Simulation summary

Crystal, System, Functional, Breaking Ru–Cl bond length [Å], MBO of the breaking Ru–Cl bond, Breaking H–O bond length [Å], MBO of the breaking H–O bond, Incipient Ru–O bond distance [Å], Mayer bond order (MBO) of the Ru–O bond being formed
the transition state of the gas-phase protolysis Ru(OH)2Cl2 + H2O → Ru(OH)3Cl + HCl, singlet path, ωB97X-D3(BJ), 2.46, 0.59, 1.23, 0.38, 1.90, 0.70